crystal	case	method	remark	net s spin on the atom (in its PAW sphere) [electrons]	net p spin on the atom (in its PAW sphere) [electrons]	net d spin on the atom (in its PAW sphere) [electrons]
low-density amorphous InGaZnO$_4$ (4.75 g/cm³)	In atom (neighbours O at 2.01, 2.05, 2.10, 2.14 and 2.49 Å; nearest metal Zn at 2.91 Å; 2.79 Å from the defect) at interstitial H (charge 0; as H on metal; nearest metals In at 2.3 Å, In at 2.5 Å, In at 2.6 Å, Ga at 2.7 Å and In at 2.8 Å)	LAK on r2SCAN geometries	a learned potential made the glass; the structure isn't a minimum in HSE06; this form is never the stable one in HSE06	-0.002	-0.003	-0.001
a-Ga-Zn-O (cation ratio Ga:Zn = 5:1)	Ga atom (neighbours O at 1.88, 1.88 and 1.89 Å; nearest metal Ga at 2.80 Å; 2.16 Å from the defect) with the most spin in its sphere at an O vacancy holding one H (charge 0; as H on metal; the missing O was bonded to 3 Ga; nearest metals Ga at 1.7 Å, Ga at 2.2 Å, Ga at 2.4 Å, Ga at 3.1 Å and Zn at 3.5 Å)	r²SCAN	a learned potential made the glass; this form is never the stable one in HSE06	0.191	0.128	0.003